Computed values

Crystal  Symmetry  Functional  Remark  Magnetic moment [μB per atom]
Ag3RhMg4  P4/mmm  r2SCAN+rVV10  -  0.00
PtTa5  C2/m  DFT-r2SCAN  -  0.00
SnBaNa  Imm2  r2SCAN+rVV10  -  0.00
Rb2U3O14Te2  P-1  DFT-r2SCAN  -  0.00
PdMgEu  Pnma  r2SCAN+rVV10  the magnetic order is undecided  2.37
Co2FePb  Fm-3m  DFT-r2SCAN  -  1.50
Zr3SiO  Cmcm  r2SCAN+rVV10  -  0.00
In2Ni3S2  R-3m  DFT-r2SCAN  -  0.00
Sn2Ba3  P4_32_12  DFT-r2SCAN  -  0.00
Gd3MgO  Pm-3m  DFT-r2SCAN  -  0.00
Ga16Ag15LiSe24S8  P1  DFT-HSE06  -  0.00
Pb4Mn4Ce3  Immm  DFT-r2SCAN  the magnetic order is undecided  0.10
Cd3SbO7B  Pna2_1  DFT-r2SCAN  -  0.00
TbTcAl  Imma  DFT-r2SCAN  4f moments left out  0.00
MoNi15Si24  P3m1  DFT-r2SCAN  -  0.00
tetragonal CoLa2O4  I4/mmm  DFT-r2SCAN  -  0.00